compound & symmetry & method & E_f [eV per atom] \\
\hline
AgScLa2 & P4mm, No. 99 & PET-OMat-S (machine-learned potential) & -0.1 \\